Calculated properties

A Hf self-interstitial (Hfᵢ) in monoclinic hafnium oxide (charge +3, spin 1/2, about C1 symmetry, nucleus: O with 4 Hf at 2.04 to 2.22 Å, 2.04 Å from the atom with the most spin) was studied in r2SCAN on HSE06 geometries (remark: the sign means little, as η is near 1), where its ¹⁷O NQCC equals -1.58 MHz.

A C vacancy paired with F on the C site (VC–FC) in 4H-silicon carbide (4H polytype, charge 0, spin 1/2, on the quasi-cubic site of C and the quasi-cubic site of C, about C1 symmetry, nucleus: Si with 3 C at 1.83 to 1.86 Å, with the most spin) was studied in PBEsol on HSE06 geometries (remark: the isotropic part lacks core polarization), where its A_iso(²⁹Si) equals -241 MHz and its anisotropic HF interaction constant b for ²⁹Si (defined by A∥ = a + 2b) equals -52.0 MHz.

Si on the In site (SiIn) in ZnInGaO₄ (indium gallium zinc oxide) (R3m, #160) (modeled as ordered, q = +1 defects at 1E20/cm³, no phonon scattering by electrons or holes) was studied in PBEsol (partly with r2SCAN force constants) + T-matrix and Boltzmann transport (remark: the same calculation in r2SCAN missed its lab check on dopants that give free carriers; the defect's scattering is probably a little low; the real, disordered material conducts heat much less well), where its average phonon-defect scattering rate at 0.5 THz due to force-constant changes only equals 0.0078 ns⁻¹, its average phonon-defect scattering rate at 1 THz due to force-constant changes only equals 0.12 ns⁻¹, its average phonon-defect scattering rate at 1.5 THz due to force-constant changes only equals 0.68 ns⁻¹, its average phonon-defect scattering rate at 2 THz due to force-constant changes only equals 2.1 ns⁻¹, its average phonon-defect scattering rate at 3 THz due to force-constant changes only equals 25 ns⁻¹ and its average phonon-defect scattering rate at 4 THz due to force-constant changes only equals 58 ns⁻¹.

Within LAK with a full core hole on r2SCAN geometries, the mean spectrum of 32 random O atoms in amorphous In-Ga-Zn oxide (In:Ga:Zn = 4:1:1) (defect-free, 1 eV broadening, energy scale calibrated to ZnO's measured peak) (remark: such values missed their lab check; a learned potential made the glass) is found to have a leading-edge position of the O K-edge XAS at σ_abs = 0.25 Mb of 531.68 eV, an O K-edge XAS centroid (528–548 eV) of 538.33 eV, a photon energy of the 1st of 2 absorption maxima at the oxygen K edge of 533.8 eV and a hν at the 2nd of 2 O K-edge absorption maxima of 537.4 eV.

Within RPBE, a single Mo adatom on a pseudomorphic two-layer W film on Mo(110) (remark: not checked against measurements; the added element's arrangement is assumed) is found to have a hopping barrier along the easiest diffusion direction of 0.761 eV.

V on Mg's site in MgO (Fm-3m) (neutral, 3 unpaired electrons) was studied in PBEsol (partly with r2SCAN force constants) + T-matrix and Boltzmann transport (remark: the same calculation in r2SCAN missed its lab check; leaves out scattering by the defect's spin or reorientation), where its lattice thermal conductivity at 300 K for a defect concentration of 1 × 10¹⁷ cm⁻³ equals 54.2 W/mK, its κ_L at 300 K with 1 × 10¹⁸ defects/cm³ equals 54.2 W/mK, its 300 K lattice thermal conductivity at a defect density of 1E19 cm-3 equals 53.5 W/mK, its lattice heat conductivity for 1 × 10²⁰ defects per cubic centimetre at 300 K equals 48.7 W/mK and its lattice thermal conductivity (LTC) with 1 × 10^21 defects/cm^3 at T = 300 K equals 32.0 W/mK.

A Cl atom (bonded to Zr; one of 2 alike) of intact adsorbed ZrCl4 on pristine aluminum (111) substrate (areal coverage of 0.91 per square nanometer) was studied in RPBE ΔSCF on r2SCAN+rVV10 geometries (remark: its lab check passed, but had no case like this), where its Cl 2p3/2 core-electron binding energy (CEBE) from E_F on a scale anchored to one measured line equals 198.30 eV.

Within transition-state theory on rev-vdW-DF2//r2SCAN+rVV10, the reaction O-[C4H12NSi]* + MoOF4 → O-MoOF3* + [C4H12NSi]F at a full inhibitor layer of bis(dimethylamino)dimethylsilane (bound by SiMe2(NMe2)2 + H* → SiC4H12N* + C2H7N; 1.8 per nm²), less one molecule per cell, on amorphous Al₂O₃ with 7.2 OH/nm² (lateral cell area 1.11 nm², under 10 Pa of gas) (remark: not checked against measurements; from a constrained structure, not a true saddle; one patch of a glass that a learned potential made; other bonds change too; the slab has a lower form; with estimated vibrations) is found to have a log₁₀ of the net reaction rate per surface site (s⁻¹) at 250 °C, side reactions ignored of 4.2.

P42/nmc tetragonal ZrO₂, Ca on 3.12% of cation sites, compensating O vacancies on 1.56% of O sites (Zr₃₁CaO₆₃ SQS supercell, one configuration, matched to the polar phase's (111) plane at -3% biaxial strain, own lowest-energy orientation) was studied in DFT-PBEsol (remark: not checked against measurements; the tetragonal cell is distorted, and is tetragonal only on average), where its min(a_pc, b_pc, c_pc) equals 5.110 angstrom, its second-longest pseudocubic lattice parameter equals 5.134 angstrom and its longest pseudocubic lattice parameter equals 5.259 angstrom.

The reaction O-Zr(NMe2)3* → O-Zr(NMe2)(NMeCH2)* + HNMe2 (hydrogen transfer between ligands; following O-H* + Zr(NMe2)4 → O-Zr(NMe2)3* + HNMe2; the grafted Zr is bonded to one O and one OH of the surface) on α-cristobalite SiO2(101) with 4.9 single silanols per nm² (1.63 nm² cell) was studied in ωB97M-V//r2SCAN+rVV10 (remark: not checked against measurements; a lower path may exist; other bonds change too), where its E_a,rev (from adsorbed products) equals 1.28 eV.

dissociative electron attachment to gas-phase PbOCl₂ yielding PbCl₂⁻ + O was studied in ωB97M-V//ωB97X-D3(BJ) (remark: not checked against measurements), where its reaction threshold energy from thermochemistry at 0 K equals -0.97 eV.

Within r2SCAN+rVV10//rev-vdW-DF2, the reaction Al(iPr-amd)(CH3)2* → Al(iPr-amd)(CH3)* + CH3* on Al/Ni-terminated NiAl(110) (iPr-amd: N,N'-diisopropylacetamidinate) (remark: the same calculation in rev-vdW-DF2 missed its lab check; the top lies below the separated reactants or products) is found to have an activation barrier relative to the adsorbed reactant of -0.05 eV and a transition-state energy relative to the gas-phase reactant of -0.92 eV.

the gas-phase dissociative electron attachment e⁻ + P(NMe2)3 → P(NMe2)2 + NMe2⁻ was studied in ωB97M-V//ωB97X-D3(BJ) (remark: not checked against measurements), where its reaction threshold energy from thermochemistry at 0 K equals 2.50 eV.

wurtzite AlN with 4.17% Si on the cation sublattice and 4.17% C on the anion sublattice (zero pressure, one Al₄₆Si₂C₂N₄₆ SQS) was studied in DFT-HSE06, where its longitudinal acoustic velocity along c (open circuit) equals 11.18 km s⁻¹.

An ordered monolayer of the phosphonic acid C11H26NO3P (R-PO(OH)2 → RPO3H* + ½ H2, R = 11-aminoundecyl) on pristine (0001) facet of Ru (coverage 3.97 molecules nm⁻², 1 per surface cell) was studied in rev-vdW-DF2 (remark: this kind of calculation missed its lab check; such changes were mostly too negative), where its work-function modification Δϕ due to the coating equals -3.49 eV.

Within optB88-vdW//rev-vdW-DF2, Ta₃B₂ (P4/mbm, #127) (remark: not checked against measurements) is found to have a ΔE_f of -0.64 eV/atom.